* P4/nmm NaMgAs(001) on P212121 As2O5(100): r²SCAN+rVV10 with HSE06 band edges E_v(NaMgAs) - E_v(As2O5) 3.74 eV, E_c(NaMgAs) - E_c(As2O5) 1.71 eV
* F-43m CdS (111)B deposited on R-3c Cr2O3 (0001), coincidence cell 2: r²SCAN+rVV10 with HSE06 band edges E_v(CdS) - E_v(Cr2O3) 0.259 eV, E_c(CdS) - E_c(Cr2O3) -2.18 eV
* Pnma SrY2O4 (001) deposited on P4mm BaTiO3 (110): r²SCAN+rVV10 with HSE06 band edges E_v(SrY2O4) - E_v(BaTiO3) -0.0827 eV, E_c(SrY2O4) - E_c(BaTiO3) 1.93 eV
* Fm-3m HfO2 (110) with a F-43m GaSb (110) overlayer, coincidence cell 2: r²SCAN+rVV10 work of separation per unit area 0.701 J m-2, smallest cross-interface atomic separation 1.82 Å, interface dipole potential 1.15 eV
* P63/mmc MoSe2 (0001) deposited on Fm-3m LiF (100): r²SCAN+rVV10 with HSE06 band edges E_v(MoSe2) - E_v(LiF) 4.35 eV, E_c(MoSe2) - E_c(LiF) -6.09 eV
* InGaSb (In fraction 0.4375)/InAlSb (In fraction 0.3125) heterostructure, strained to In0.375Al0.625Sb (001): HSE06 with spin–orbit coupling E_c(In0.3125Al0.6875Sb) - E_c(In0.4375Ga0.5625Sb) 0.786 eV, E_v(In0.4375Ga0.5625Sb) - E_v(In0.3125Al0.6875Sb) 0.288 eV, computed band gap E_g of In0.4375Ga0.5625Sb 0.227 eV, computed band gap E_g of In0.3125Al0.6875Sb 1.30 eV
* Nb3B4 [Immm]: DFT-r2SCAN formation energy from the elements -0.8 eV/atom
* monolayer HfSe2/TaC (100): r²SCAN+rVV10 unrelaxed separation energy per unit area 0.960 J m-2, interfacial spacing 2.84 Å, WF of the contact 3.68 eV, sheet-induced vacuum level shift 1.13 eV
* ZnCdSe (Zn fraction 0.5625)/InP heterostructure, strained to InP (110): HSE06 with spin–orbit coupling (remark: this method failed a lab check: barrier for electrons) E_c(InP) - E_c(Zn0.5625Cd0.4375Se) 0.0343 eV
* Fd-3m C (100) with an I-42d AgInTe2 (110) overlayer: r²SCAN+rVV10 work of separation per unit area 1.77 J m-2, smallest cross-interface atomic separation 2.12 Å, interface dipole potential -1.37 eV
* Ge/In0.3125Al0.6875As0.25P0.75 heterostructure, strained to GaAs (110): HSE06 with spin–orbit coupling (remark: this method failed a lab check: barrier for electrons) E_c(In0.3125Al0.6875As0.25P0.75) - E_c(Ge) 0.0675 eV
* vertical PtSTe/ZrSSe heterostructure of monolayers: r²SCAN+rVV10 with HSE06 band edges (remark: unreliable, as it has next to no gap) E_c(PtSTe) - E_c(ZrSSe) 0.967 eV
* Pm-3m PrMg(110) on Pbam Y4C5(010), fit 3: r²SCAN+rVV10 work of separation per unit area 2.37 J m-2, smallest cross-interface atomic separation 2.16 Å, work function of PrMg minus that of Y4C5 0.477 eV
* Na–Ge (111) interface: DFT-r2SCAN interface energy E_int -0.198 J m-2
* R-3 ZnPtF6(01-12) on R-3m Sr3P2O8(0001): r²SCAN+rVV10 work of separation per unit area 0.399 J m-2, smallest cross-interface atomic separation 2.57 Å, interface dipole potential 2.05 eV
* β-AlIn0.5Ga0.5O3/β-Al1.25In0.5Ga0.25O3 heterostructure, strained to β-Al1.25In0.5Ga0.25O3 (010): a dielectric-dependent hybrid with spin–orbit coupling (remark: this method failed a lab check: barrier for holes) E_v(β-AlIn0.5Ga0.5O3) - E_v(β-Al1.25In0.5Ga0.25O3) 0.0820 eV
* F-43m HfPdSn (110) covered by P63/mmc Zn (0001): r²SCAN+rVV10 with HSE06 band edges (remark: this method failed a lab check: a barrier's change between two metals on one substrate) electron injection barrier 0.160 eV, hole injection barrier 0.421 eV
* vertical MoTeS/HfSe2 heterostructure of monolayers: r²SCAN+rVV10 E_b 15.6 meV/Å², interlayer spacing 3.37 Å, interface dipole energy 0.0364 eV
* P213 FeSi (100) covered by Fm-3m Al (100): r²SCAN+rVV10 with HSE06 band edges (remark: this method failed a lab check: a barrier's change between two metals on one substrate) electron injection barrier 0.781 eV, hole injection barrier 0.675 eV
* Cu13Ag7 [P1]: DFT-r2SCAN B_0 132 GPa
* Fm-3m CaF2 (110) deposited on I-42m Cu2CdSnS4 (001): r²SCAN+rVV10 with HSE06 band edges E_v(CaF2) - E_v(Cu2CdSnS4) -4.31 eV, E_c(CaF2) - E_c(Cu2CdSnS4) 4.11 eV
* Im-3m Li(110) on Pm-3m Ca3BiN(110): r²SCAN+rVV10 (remark: this method failed a lab check: work of separation) work of separation per unit area 1.14 J m-2
* I-42d ZnGeP2(110) on F-43m DyNiSb(110): r²SCAN+rVV10 work of separation per unit area 1.56 J m-2, smallest cross-interface atomic separation 2.27 Å, interface dipole potential 1.37 eV
* ZrSeS on MoTeS: HSE06 with r²SCAN's spin-orbit shift computed band gap E_g of MoTeS 1.49 eV, computed band gap E_g of ZrSeS 1.38 eV